formula, symmetry, system, method, remark, result
Rb2I3BrF2, I4mm, -, optB88-vdW, -, calculated band gap 1.12 eV
triclinic MgPb3TeS2Se, P1, -, r2SCAN meta-GGA, -, electron effective mass 0.30 electron masses
orthorhombic LiCuZnHfS4, P222, -, DFT (PBEsol), -, electron effective mass 0.50 electron masses
trigonal InHBrI, P3m1, -, rev-vdW-DF2, -, density of states within about 0.4 eV of the Fermi level 0.474 states/eV per atom
trigonal Ag2CeN2, P-3m1, under biaxial strain of +1.2% in the (0001) plane, DFT (PBEsol), -, "density of states within about 0.2 eV of the Fermi level 0.133 states/eV per atom; energy relative to the unstrained cell 2.092 meV/atom; mean in-plane stress, positive in tension 2.101 GPa"
tetragonal Np (neptunium), P4/nmm, under biaxial strain of +3.6% in the (001) plane, DFT (PBEsol), without LO-TO splitting, highest zone-center phonon 125 cm⁻¹
triclinic C8H24Cl2AuN4O8, P-1, -, TM, -, density of states within about 0.4 eV of the Fermi level 0.060 states/eV per atom
Ba3GeAlSn2, Imm2, -1.5% uniaxial strain along [100], DFT (PBEsol), -, volume 33.3 Å³ per atom